Simulation summary

Hf5NbN6 (hafnium niobium nitride) (space group P-6m2), C_{N} (site 3 of 3), 1 in 24 by HSE06 -> substitution energy E_sub 1.07 eV
Hf6CoP2 (hafnium cobalt phosphide) (space group P31m), Nb_{Hf} (14-fold site), 1 in 18 by GAM -> substitution energy E_sub 0.00 eV
InGaSeTe, Cd substituting for In in a sheet, 1 in 9 by PBEsol (remark: doubtful) -> substitution energy E_sub 0.41 eV
intermetallic TiMo2Al8 (space group Cm), Cr_{Mo} (next to 12 Al), 1 in 10 by r2SCAN+rVV10 (remark: doubtful: it includes the strain energy of another functional's geometry) -> substitution energy E_sub 1.19 eV
Ti5Ge3 (titanium germanide) (space group P6_3/mcm), Cu_{Ti} (15-fold site), 1 in 20 by vdW-DF-cx (remark: doubtful: it includes the strain energy of another functional's geometry) -> substitution energy E_sub 1.82 eV
intermetallic Hf2Ti3Rh (space group R-3m), Ru_{Rh}, 1 in 4 by HSE06 -> substitution energy E_sub 0.52 eV
Hf2ZrVN4 (space group R3m), Ta substituting for Hf (site 2 of 2), 1 in 8 by optB88-vdW (remark: doubtful: it includes the strain energy of another functional's geometry) -> substitution energy E_sub 1.33 eV
Zr5Ge3N (space group P6_3/mcm), C_{N}, 1 in 4 by r2SCAN -> substitution energy E_sub 1.89 eV
wolframite-type magnesium wolframate, Na_{Mg}, 1 in 4 by r2SCAN+rVV10 -> substitution energy E_sub 4.75 eV
MgGeAs2 (space group I-42d), Ga substituting for Mg, 1 in 8 by BLYP+D3 (remark: doubtful: it includes the strain energy of another functional's geometry) -> substitution energy E_sub 1.20 eV
strontium aluminum niobate (Sr2AlNbO6) (space group Fm-3m), Y_{Nb}, 1 in 4 by r2SCAN -> substitution energy E_sub 4.60 eV
intermetallic Mg3YRhNi7 (space group Cm), Ca_{Mg} (next to 1 Mg, 9 Ni, 3 Rh and 3 Y), 1 in 9 by optB88-vdW (remark: doubtful: it includes the strain energy of another functional's geometry) -> substitution energy E_sub -0.19 eV